Q: What does r2SCAN give for the S_C–Nᵢ complex in 4H-CSi (4H polytype, charge -1, Cs symmetry, atom: the defect's N, with 4 Si as neighbours)?
A: The on-site IFC along the stiffest principal axis (rest of the lattice fixed) is 39.1 eV/Å², the on-site force constant along the intermediate principal axis (all other atoms fixed) is 28.6 eV/Å² and the on-site force constant along the softest direction (all other atoms fixed) is 21.8 eV/Å².

Task: estimate the transition-state theory on RPBE with r2SCAN+rVV10's prefactor result for a single Ag adatom on Au(111) under 3% of biaxial tension (remark: not checked against measurements; only a scale, as the barrier is under 3 kT).
Answer: adatom hop rate per path along the easy diffusion direction at 100 °C 1.7e+11 s⁻¹, adatom hop rate per path along the easy diffusion direction at 250 °C 3.4e+11 s⁻¹ and adatom hop rate per path along the easy diffusion direction at 400 °C 4.9e+11 s⁻¹

Q: What does HSE06 give for interstitial Br diffusion in anatase O₂Ti (path: the lowest for long-range travel, charge +1) (remark: not checked against measurements)?
A: The ΔP_min, lowest principal value of the transition-state elastic dipole tensor less the orientational average of the ground-state one (P > 0 for expansion) is -8.0 eV, the middle principal value of the elastic dipole difference between the transition state and the orientational average of the ground state, positive for expansion is 0.9 eV and the largest eigenvalue of ΔPij = Pij(saddle) − ⟨Pij(ground state)⟩ averaged over orientations (positive for lattice expansion) is 18.8 eV.

Q: What does harmonic transition-state theory on r2SCAN+rVV10//rev-vdW-DF2 give for the reaction Ti(CH3NCH2)(N(CH3)2)* → Ti(N(CH3)2)* + CH3NCH2* on Si/Ti-terminated Ti5Si3(0001) (remark: the same calculation in rev-vdW-DF2 missed its lab check on barriers; run without spin, with rev-vdW-DF2's change with spin added; the program warned about an electronic state)?
A: The base-10 logarithm of the forward reaction rate constant in s⁻¹ at 200 °C is 4.2, the base-10 logarithm of the forward reaction rate constant in s⁻¹ at 300 °C is 5.8, the base-10 logarithm of the forward reaction rate constant in s⁻¹ at 400 °C is 6.9 and the log10(k_rev/s⁻¹) at 300 °C, per site at unit coverages is 9.5.

Task: estimate the HSE06 on r2SCAN geometries result for an O atom (bonded to 3 Ga; 2.74 Å from the defect) at an O vacancy holding one H (charge -1; as H on metal; the missing O was bonded to 2 In and 2 Ga; nearest metals In at 1.8 Å, Ga at 2.0 Å, In at 2.1 Å, Ga at 2.5 Å and Ga at 3.7 Å) in amorphous indium gallium oxide with an atomic In:Ga ratio of 1:2 (remark: such values missed their lab check; a learned potential made the glass; metals trap two of the electrons, and in HSE06 such forms are almost never as stable as charge +1).
Answer: ¹⁷O C_Q 5.93 MHz

Task: estimate the RPBE result for a sulfur adatom on rhodium (110) (remark: the same calculation in r2SCAN+rVV10 missed its lab check on barriers).
Answer: hopping diffusion barrier E_hop along the lowest-barrier direction 0.356 eV and Ea for hopping along the second-fastest diffusion direction 0.501 eV

Q: What does r2SCAN give for an In atom (bonded to 6 O; 3.21 Å from the defect) at interstitial H (charge -1; as a hydroxyl; nearest metals Ga at 2.5 Å, In at 2.7 Å, In at 2.8 Å, In at 3.2 Å and Ga at 3.2 Å) in a-InGaZnO (In:Ga:Zn = 1:4:1) (remark: such values missed their lab check, which had only other elements; a learned potential made the glass; metals trap two of the electrons, and in HSE06 such forms are almost never as stable as charge +1)?
A: The indium-115 quadrupolar coupling C_Q is 217 MHz and the quadrupolar asymmetry parameter ηQ is 0.58.

Q: What does HSE06 on r2SCAN+rVV10 geometries give for an unsupported (011) nanosheet comprising 8 cationic layers of orthorhombic Pca21-ZrO₂ (polar axis c, at -3% biaxial strain, with 1 × (OH⁻ added on the positive face and H⁺ added on the negative face) per 36 Å² cell) (remark: not checked against measurements; the bare film is only metastable; it may have no barrier to the lower form; sensitive to the arrangement of H; only metastable)?
A: The IP − IP_bare (each from the bulk valence band edge and averaged over both faces) is -0.36 eV.